First-principles data

* Ge2SeTe [R3m], (11-20) surface, 6.1 Å film: GGA-PBEsol surface formation energy 0.45 J/m^2
* Ge2SbTe2Se [Pm, No. 6]: vdW-DF-cx (remark: doubtful: it includes the strain energy of another functional's geometry) excess enthalpy over a mechanical mixture of P21/m Ge2SbSe3 and P21/m Ge2SbTe3 3.290 meV atom⁻¹
* WTi3Mo2C6 [C2/m, No. 12], neutral Ti vacancy (site 2 of 2), 36 atoms/cell: r2SCAN+SOC electronic density of states near the Fermi level (within about 0.4 eV) 0.303 states/eV per atom
* Y2Ni4Ga3Si [P-4m2, No. 115]: r2SCAN meta-GGA electronic density of states near the Fermi level (within about 0.4 eV) 0.591 states/eV per atom